Calculated properties

Crystal	Space group	System	Theory	Result	experiment
Mn2Fe3Al3	Cmmm	-	phonons alone in PBEsol, with the spins held in order, at 300 K	phonon-limited resistivity at 300 K 40.82 μΩ cm; phonon-limited mean free path of electrons at 300 K 6.8 nm	-
LiMgSc6Zr4N12	Fmm2	spin-orbit: if heavy	phonons alone in r2SCAN, at 300 K	phonon-limited resistivity at 300 K 30.64 μΩ cm; mean free path of electrons at 300 K in r2SCAN, with any correction for spin-orbit coupling 14.1 nm	-
MnCoAl2	I4/mmm	-	phonons alone in PBEsol, with the spins held in order, at 300 K	phonon-limited resistivity at 300 K 34.95 μΩ cm; phonon-limited mean free path of electrons at 300 K 5.1 nm	-
CoGaAs	F-43m	spin-orbit: if heavy	phonons alone in r2SCAN, at 300 K	phonon-limited resistivity at 300 K 26.88 μΩ cm; mean free path of electrons at 300 K in r2SCAN, with any correction for spin-orbit coupling 4.1 nm	-
rock-salt thorium mononitride	-	spin-orbit: if heavy	the Boltzmann equation for a metal (on r2SCAN's electron-phonon coupling, with PBEsol's spin-orbit correction)	phonon-limited resistivity at 300 K 21.92 μΩ cm; phonon-limited resistivity at 300 K along the best direction in r2SCAN, with any correction for spin-orbit coupling 21.92 μΩ cm; ratio of the highest to the lowest resistivity by direction in r2SCAN, with any correction for spin-orbit coupling 1.00; mean free path of electrons at 300 K in r2SCAN, with any correction for spin-orbit coupling 4.4 nm; Drude lifetime of the electrons at 300 K in r2SCAN, with any correction for spin-orbit coupling 4.9 fs; resistivity at 300 K of a square wire 8 nm wide in r2SCAN, with any correction for spin-orbit coupling 31.1 μΩ cm	resistivity = 20 μΩ cm (fcc)
MgTi3N4	Cmmm	spin-orbit: if heavy	phonons alone in r2SCAN, at 300 K	phonon-limited resistivity at 300 K 29.43 μΩ cm; mean free path of electrons at 300 K in r2SCAN, with any correction for spin-orbit coupling 3.9 nm	-
MnCo	Pm-3m	-	phonons alone in PBEsol, with the spins held in order, at 300 K	phonon-limited resistivity at 300 K 7.52 μΩ cm; phonon-limited mean free path of electrons at 300 K 21.6 nm	-
YCu2Si2	I4/mmm	spin-orbit: if heavy	phonons alone in r2SCAN, at 300 K	phonon-limited resistivity at 300 K 9.70 μΩ cm; mean free path of electrons at 300 K in r2SCAN, with any correction for spin-orbit coupling 17.7 nm	-